First-principles data

At the SevenNet-0 (machine-learned potential) level, Ta2AgAl3 (P6_3/mmc) (remark: without LO-TO splitting) shows a top optical phonon of 510 cm-1.